DFT results

Compound  Space group  System  Method  Remark  Result
ScTi₅N₆ (scandium titanium nitride)  C2/m  point defect V_N× (site 1 of 2), 36-atom cell, from the pure elements  optPBE-vdW  doubtful: it includes the strain energy of another functional's geometry  formation energy 3.0 eV
stannite Cu2ZnGeS4  I-42m  Rh substituting for Cu, 1 in 8  PBEsol  doubtful  substitution energy 1.6 eV
Pd-Ni compound PdNi₃  R3̄m  (112̄0) facet, 5.1 Å film  LDA  -  magnetic moment 0.6 μB/atom
Ca-La-Zn compound CaLaZn  I4mm  (110) facet, 5.1 Å film  SG4  -  density of states within about 0.2 eV of the Fermi level 1.359 states/eV per atom
HfZrBiSb  P-3m1  (11-20) surface, 4.1 Å film  PBEsol  -  surface energy 0.9 J/m2
Ag1 Ge1 Si2 Sr2  Fmmm  point defect C_Si, 1 in 8  PBEsol  -  substitution energy 2.5 eV
LuCd₈S₉ (lutetium cadmium sulfide)  Cm  middle pair  r2SCAN+D4  doubtful  interaction energy of the pair (negative for attraction) 0.318 eV
Ag-Al compound Ag₂Al₇  P3̄1m  -  EAM (force field)  -  shear modulus (Hill average) 27.49 GPa; Young's modulus (Hill average) 75.19 GPa; elastic constant C11 134.2 GPa; elastic constant C12 76.89 GPa; elastic constant C13 72.35 GPa; elastic constant C33 138.7 GPa